With r2SCAN, we obtain for an O atom (bonded to 1 In and 2 Ga; 2.78 Å from the defect) at an O vacancy holding one H (charge -1; as H on metal; the missing O was bonded to 1 In, 2 Ga and 1 Zn; nearest metals In at 1.6 Å, Ga at 2.0 Å, Ga at 2.1 Å, Zn at 2.7 Å and Ga at 3.5 Å) in amorphous In-Ga-Zn oxide (In:Ga:Zn = 2:3:1) (remark: not checked against measurements; a learned potential made the glass; it may ionize in a larger cell; metals trap two of the electrons, and in HSE06 such forms are almost never as stable as charge +1; without the cell's charged background, about 0.2 eV higher per unit of positive charge; with the core hole its sign may differ) a ΔE$_{B}$(O 1s, initial state) with respect to the pristine-film O average of -0.39 eV and a change in the atom's initial-state O 1s binding energy on introducing the defect of 0.15 eV.

Calculations on an O atom (of a hydroxyl; neighbours Ga at 2.06 Å (which has 6 O), Zn at 2.07 Å (4 O), Ga at 2.25 Å (5 O); H at 0.971 Å; 0.97 Å from the defect) at interstitial H (charge +1; as a hydroxyl; nearest metals Ga at 2.3 Å, Zn at 2.3 Å, Ga at 2.6 Å, Ga at 2.7 Å and Ga at 2.8 Å) in amorphous gallium zinc oxide with an atomic Ga:Zn ratio of 5:1 with r2SCAN (remark: not checked against measurements; a learned potential made the glass; includes a lasting rearrangement of the glass; without the cell's charged background, about 0.2 eV higher per unit of positive charge; with the core hole its sign may differ) yield a ΔE$_{B}$(O 1s, initial state) with respect to the pristine-film O average of 0.65 eV and a change in the atom's initial-state O 1s binding energy on introducing the defect of 1.25 eV.

Calculations on an O atom (bonded to 1 Ga and 3 Zn; 3.04 Å from the defect) at interstitial H (charge +1; as a hydroxyl; nearest metals Ga at 2.5 Å, Zn at 2.6 Å, Ga at 2.7 Å, In at 2.7 Å and In at 2.8 Å) in amorphous In-Ga-Zn-O (In:Ga:Zn = 1:1:2) with r2SCAN (remark: not checked against measurements; a learned potential made the glass; includes a lasting rearrangement of the glass; without the cell's charged background, about 0.2 eV higher per unit of positive charge; with the core hole its sign may differ) yield a ΔE$_{B}$(O 1s, initial state) with respect to the pristine-film O average of 0.76 eV and a change in the atom's initial-state O 1s binding energy on introducing the defect of 0.22 eV.

Calculations on an O atom (bonded to 1 Ga and 3 Zn; 3.66 Å from the defect) at interstitial H (charge +1; as a hydroxyl; nearest metals Ga at 2.4 Å, Zn at 2.4 Å, Ga at 2.7 Å, Ga at 2.7 Å and Zn at 2.9 Å) in amorphous gallium zinc oxide with an atomic Ga:Zn ratio of 1:1 with r2SCAN (remark: not checked against measurements; a learned potential made the glass; includes a lasting rearrangement of the glass; without the cell's charged background, about 0.2 eV higher per unit of positive charge; with the core hole its sign may differ) yield a ΔE$_{B}$(O 1s, initial state) with respect to the pristine-film O average of 0.27 eV and a change in the atom's initial-state O 1s binding energy on introducing the defect of 0.03 eV.

Calculations on an O atom (bonded to 4 In; 2.53 Å from the defect) at an O vacancy (charge +2; the missing O was bonded to 4 In; nearest metals In at 2.4 Å, In at 2.4 Å, In at 2.6 Å, In at 2.7 Å and Ga at 3.3 Å) in amorphous In-Ga-Zn oxide (In:Ga:Zn = 3:2:1) with r2SCAN (remark: not checked against measurements; a learned potential made the glass; includes a lasting rearrangement of the glass; without the cell's charged background, about 0.2 eV higher per unit of positive charge; with the core hole its sign may differ) yield a ΔE$_{B}$(O 1s, initial state) with respect to the pristine-film O average of -0.11 eV and a change in the atom's initial-state O 1s binding energy on introducing the defect of 0.13 eV.

With r2SCAN, we obtain for an O atom (bonded to 3 In and 1 Zn; 2.77 Å from the defect) at interstitial H (charge -1; as H on metal; nearest metals Zn at 1.9 Å, In at 1.9 Å, In at 2.1 Å, In at 3.1 Å and In at 3.2 Å) in amorphous In-Ga-Zn-O (In:Ga:Zn = 3:1:1) (remark: not checked against measurements; a learned potential made the glass; usually not the lowest form at this charge; includes a lasting rearrangement of the glass; without the cell's charged background, about 0.2 eV higher per unit of positive charge; with the core hole its sign may differ) a ΔE$_{B}$(O 1s, initial state) with respect to the pristine-film O average of 0.12 eV and a change in the atom's initial-state O 1s binding energy on introducing the defect of 0.16 eV.

Calculations on an O atom (bonded to 1 In and 2 Zn; 2.85 Å from the defect) at an O vacancy (charge 0; the missing O was bonded to 4 Zn; nearest metals Zn at 1.6 Å, Zn at 1.8 Å, Zn at 1.9 Å, Zn at 2.6 Å and Ga at 3.5 Å) in amorphous In-Ga-Zn-O (In:Ga:Zn = 1:3:6) with r2SCAN (remark: not checked against measurements; a learned potential made the glass; with the core hole its sign may differ) yield a ΔE$_{B}$(O 1s, initial state) with respect to the pristine-film O average of -0.62 eV and a change in the atom's initial-state O 1s binding energy on introducing the defect of 0.04 eV.

With r2SCAN, we obtain for an O atom (bonded to 1 In and 3 Ga; to 1 In and 2 Ga without the defect; 3.77 Å from the defect) at an O vacancy with two H 4.0 and 5.8 Å away (charge +2; as one H on metal and a hydroxyl; the missing O was bonded to 3 Ga; the metals nearest to the vacant site are Ga at 2.1 Å, Ga at 2.2 Å, Ga at 2.6 Å, Ga at 2.8 Å and Ga at 3.0 Å) in amorphous indium gallium oxide with an atomic In:Ga ratio of 1:5 (remark: not checked against measurements; a learned potential made the glass; includes a lasting rearrangement of the glass; without the cell's charged background, about 0.2 eV higher per unit of positive charge; with the core hole its sign may differ) a ΔE$_{B}$(O 1s, initial state) with respect to the pristine-film O average of 0.60 eV and a change in the atom's initial-state O 1s binding energy on introducing the defect of 0.99 eV.

Calculations on an O atom (bonded to 1 In, 1 Ga and 2 Zn; 2.89 Å from the defect) at an O vacancy holding one H (charge -1; as H on metal; the missing O was bonded to 1 In, 1 Ga and 2 Zn; nearest metals Ga at 1.5 Å, Zn at 1.9 Å, In at 2.0 Å, Zn at 2.7 Å and Zn at 2.8 Å) in amorphous In-Ga-Zn-O (In:Ga:Zn = 5:1:6) with r2SCAN (remark: not checked against measurements; a learned potential made the glass; it may ionize in a larger cell; metals trap two of the electrons, and in HSE06 such forms are almost never as stable as charge +1; without the cell's charged background, about 0.2 eV higher per unit of positive charge; with the core hole its sign may differ) yield a ΔE$_{B}$(O 1s, initial state) with respect to the pristine-film O average of 0.14 eV and a change in the atom's initial-state O 1s binding energy on introducing the defect of -0.01 eV.

With r2SCAN, we obtain for an O atom (bonded to 3 In and 1 Zn; 2.26 Å from the defect) at interstitial H (charge +1; as a hydroxyl; nearest metals In at 2.5 Å, In at 2.5 Å, In at 2.6 Å, In at 2.7 Å and In at 3.5 Å) in amorphous In-Zn oxide (In:Zn = 1:2) (remark: not checked against measurements; a learned potential made the glass; includes a lasting rearrangement of the glass; without the cell's charged background, about 0.2 eV higher per unit of positive charge; with the core hole its sign may differ) a ΔE$_{B}$(O 1s, initial state) with respect to the pristine-film O average of 0.10 eV and a change in the atom's initial-state O 1s binding energy on introducing the defect of 0.11 eV.

With r2SCAN, we obtain for an O atom (bonded to 3 Ga; 2.65 Å from the defect) (the lower in shift of 2 such) at an O vacancy holding one H (charge +1; as H on metal; the missing O was bonded to 3 Ga; nearest metals Ga at 1.9 Å, Ga at 1.9 Å, Ga at 2.2 Å, Ga at 3.2 Å and Ga at 3.4 Å) in amorphous form of Ga$_{2}$O$_{3}$ (remark: not checked against measurements; a learned potential made the glass; without the cell's charged background, about 0.2 eV higher per unit of positive charge; with the core hole its sign may differ) a ΔE$_{B}$(O 1s, initial state) with respect to the pristine-film O average of -0.29 eV and a change in the atom's initial-state O 1s binding energy on introducing the defect of 0.14 eV.

Calculations on an O atom (bonded to 4 In; 2.87 Å from the defect) at interstitial H (charge -1; as a hydroxyl; nearest metals In at 2.3 Å, In at 2.7 Å, In at 2.7 Å, In at 2.8 Å and In at 3.1 Å) in amorphous In2O3 with r2SCAN (remark: not checked against measurements; a learned potential made the glass; it may ionize in a larger cell; metals trap two of the electrons, and in HSE06 such forms are almost never as stable as charge +1; includes a lasting rearrangement of the glass; without the cell's charged background, about 0.2 eV higher per unit of positive charge; with the core hole its sign may differ) yield a ΔE$_{B}$(O 1s, initial state) with respect to the pristine-film O average of -0.19 eV and a change in the atom's initial-state O 1s binding energy on introducing the defect of -0.09 eV.

Calculations on an O atom (bonded to 2 In, 1 Ga and 1 Zn; 2.74 Å from the defect) at an O vacancy (charge +2; the missing O was bonded to 1 In and 1 Ga; nearest metals In at 2.3 Å, Zn at 2.9 Å, Ga at 3.1 Å, In at 3.2 Å and In at 3.3 Å) in InGaZnO$_{4}$ quenched into the amorphous state at 3 K ps⁻¹ with r2SCAN (remark: not checked against measurements; a learned potential made the glass; includes a lasting rearrangement of the glass; without the cell's charged background, about 0.2 eV higher per unit of positive charge; with the core hole its sign may differ) yield a ΔE$_{B}$(O 1s, initial state) with respect to the pristine-film O average of 0.80 eV and a change in the atom's initial-state O 1s binding energy on introducing the defect of 0.60 eV.

With r2SCAN, we obtain for an O atom (bonded to 3 In and 1 Zn; 3.45 Å from the defect) at an O vacancy holding one H (charge +1; as H on metal; the missing O was bonded to 2 In and 1 Ga; nearest metals In at 1.8 Å, In at 2.2 Å, Ga at 2.8 Å, In at 3.2 Å and In at 3.6 Å) in amorphous In-Ga-Zn-O (In:Ga:Zn = 10:1:1) (remark: not checked against measurements; a learned potential made the glass; without the cell's charged background, about 0.2 eV higher per unit of positive charge; with the core hole its sign may differ) a ΔE$_{B}$(O 1s, initial state) with respect to the pristine-film O average of -0.15 eV and a change in the atom's initial-state O 1s binding energy on introducing the defect of 0.11 eV.

With r2SCAN, we obtain for an O atom (bonded to 1 In, 1 Ga and 2 Zn; 2.65 Å from the defect) at an O vacancy with one H 3.6 Å away (charge -1; as H on metal; the missing O was bonded to 1 In, 2 Ga and 1 Zn; the metals nearest to the vacant site are Ga at 1.3 Å, In at 1.7 Å, Zn at 2.7 Å, Ga at 3.1 Å and Zn at 3.3 Å) in amorphous In-Ga-Zn-O (In:Ga:Zn = 2:1:3) (remark: not checked against measurements; a learned potential made the glass; metals trap two of the electrons, and in HSE06 such forms are almost never as stable as charge +1; without the cell's charged background, about 0.2 eV higher per unit of positive charge; with the core hole its sign may differ) a ΔE$_{B}$(O 1s, initial state) with respect to the pristine-film O average of 0.06 eV and a change in the atom's initial-state O 1s binding energy on introducing the defect of -0.24 eV.

Calculations on an O atom (bonded to 2 Ga and 2 Zn; 3.58 Å from the defect) at an O vacancy (charge 0; the missing O was bonded to 1 In, 2 Ga and 1 Zn; nearest metals In at 1.6 Å, Ga at 2.0 Å, Zn at 2.1 Å, Ga at 2.2 Å and Zn at 3.6 Å) in amorphous In-Ga-Zn-O (In:Ga:Zn = 1:3:2) with r2SCAN (remark: not checked against measurements; a learned potential made the glass; with the core hole its sign may differ) yield a ΔE$_{B}$(O 1s, initial state) with respect to the pristine-film O average of 0.17 eV and a change in the atom's initial-state O 1s binding energy on introducing the defect of -0.24 eV.

With r2SCAN, we obtain for an O atom (bonded to 1 In and 2 Ga; 2.40 Å from the defect) at an O vacancy (charge +2; the missing O was bonded to 1 In and 2 Ga; nearest metals Ga at 1.7 Å, Ga at 1.8 Å, In at 2.1 Å, Ga at 2.9 Å and Ga at 3.2 Å) in amorphous In-Ga oxide (In:Ga = 1:1) (remark: not checked against measurements; a learned potential made the glass; includes a lasting rearrangement of the glass; without the cell's charged background, about 0.2 eV higher per unit of positive charge; with the core hole its sign may differ) a ΔE$_{B}$(O 1s, initial state) with respect to the pristine-film O average of -0.24 eV and a change in the atom's initial-state O 1s binding energy on introducing the defect of 0.10 eV.

Calculations on an O atom (bonded to 3 In and 1 Zn; 3.76 Å from the defect) at interstitial H (charge -1; as H on metal; nearest metals Zn at 1.7 Å, In at 1.9 Å, Zn at 2.2 Å, In at 2.5 Å and Zn at 2.9 Å) in amorphous In-Zn oxide (In:Zn = 1:3) with r2SCAN (remark: not checked against measurements; a learned potential made the glass; usually not the lowest form at this charge; without the cell's charged background, about 0.2 eV higher per unit of positive charge; with the core hole its sign may differ) yield a ΔE$_{B}$(O 1s, initial state) with respect to the pristine-film O average of 0.09 eV and a change in the atom's initial-state O 1s binding energy on introducing the defect of -0.07 eV.

Calculations on an O atom (bonded to 4 In; 3.35 Å from the defect) at interstitial H (charge -1; as H on metal; nearest metals Zn at 1.6 Å, Zn at 1.7 Å, In at 3.3 Å, Zn at 3.5 Å and In at 3.6 Å) in amorphous In-Zn oxide (In:Zn = 1:1) with r2SCAN (remark: not checked against measurements; a learned potential made the glass; usually not the lowest form at this charge; without the cell's charged background, about 0.2 eV higher per unit of positive charge; with the core hole its sign may differ) yield a ΔE$_{B}$(O 1s, initial state) with respect to the pristine-film O average of -0.46 eV and a change in the atom's initial-state O 1s binding energy on introducing the defect of -0.02 eV.

With r2SCAN, we obtain for an O atom (bonded to 3 In; 2.95 Å from the defect) at an O vacancy with one H 3.3 Å away (charge -1; as H on metal; the missing O was bonded to 3 In and 1 Zn; the metals nearest to the vacant site are In at 1.8 Å, In at 1.9 Å, In at 2.0 Å, In at 3.4 Å and In at 3.5 Å) in amorphous indium zinc oxide with an atomic In:Zn ratio of 2:1 (remark: not checked against measurements; a learned potential made the glass; metals trap two of the electrons, and in HSE06 such forms are almost never as stable as charge +1; without the cell's charged background, about 0.2 eV higher per unit of positive charge; with the core hole its sign may differ) a ΔE$_{B}$(O 1s, initial state) with respect to the pristine-film O average of -0.40 eV and a change in the atom's initial-state O 1s binding energy on introducing the defect of 0.33 eV.

With r2SCAN, we obtain for an O atom (bonded to 2 In and 1 Ga; 3.30 Å from the defect) at an O vacancy (charge +2; the missing O was bonded to 1 In and 2 Ga; nearest metals Ga at 2.0 Å, Ga at 2.3 Å, In at 2.5 Å, Ga at 2.9 Å and Ga at 3.1 Å) in amorphous indium gallium oxide with an atomic In:Ga ratio of 1:2 (remark: not checked against measurements; a learned potential made the glass; without the cell's charged background, about 0.2 eV higher per unit of positive charge; with the core hole its sign may differ) a ΔE$_{B}$(O 1s, initial state) with respect to the pristine-film O average of 0.17 eV and a change in the atom's initial-state O 1s binding energy on introducing the defect of 0.15 eV.

With r2SCAN, we obtain for an O atom (bonded to 2 In and 2 Ga; 3.40 Å from the defect) at interstitial H (charge -1; as a hydroxyl; nearest metals Ga at 2.7 Å, Ga at 2.7 Å, In at 2.8 Å, In at 2.8 Å and Ga at 3.2 Å) in amorphous indium gallium oxide with an atomic In:Ga ratio of 3:1 (remark: not checked against measurements; a learned potential made the glass; metals trap two of the electrons, and in HSE06 such forms are almost never as stable as charge +1; includes a lasting rearrangement of the glass; without the cell's charged background, about 0.2 eV higher per unit of positive charge; with the core hole its sign may differ) a ΔE$_{B}$(O 1s, initial state) with respect to the pristine-film O average of 0.30 eV and a change in the atom's initial-state O 1s binding energy on introducing the defect of -0.09 eV.

With r2SCAN, we obtain for an O atom (bonded to 1 Ga and 3 Zn; 2.91 Å from the defect) at interstitial H (charge +1; as a hydroxyl; nearest metals Zn at 2.5 Å, Zn at 2.6 Å, Zn at 2.6 Å, Zn at 2.7 Å and Zn at 2.7 Å) in amorphous gallium zinc oxide with an atomic Ga:Zn ratio of 1:5 (remark: not checked against measurements; a learned potential made the glass; includes a lasting rearrangement of the glass; without the cell's charged background, about 0.2 eV higher per unit of positive charge; with the core hole its sign may differ) a ΔE$_{B}$(O 1s, initial state) with respect to the pristine-film O average of -0.23 eV and a change in the atom's initial-state O 1s binding energy on introducing the defect of -0.10 eV.

Calculations on an O atom (bonded to 3 Ga; 3.63 Å from the defect) at interstitial H (charge +1; as a hydroxyl; nearest metals Ga at 2.4 Å, Zn at 2.4 Å, Ga at 2.6 Å, Ga at 3.1 Å and Ga at 3.3 Å) in amorphous gallium zinc oxide with an atomic Ga:Zn ratio of 2:1 with r2SCAN (remark: not checked against measurements; a learned potential made the glass; without the cell's charged background, about 0.2 eV higher per unit of positive charge; with the core hole its sign may differ) yield a ΔE$_{B}$(O 1s, initial state) with respect to the pristine-film O average of 0.86 eV and a change in the atom's initial-state O 1s binding energy on introducing the defect of 0.44 eV.